| Formula | Space group | Method | Surface energy [J/m²] |
|---|---|---|---|
| (116)-oriented PbIn₂Te surface | I4̄2d, #122 | r²SCAN+rVV10 | 0.43 |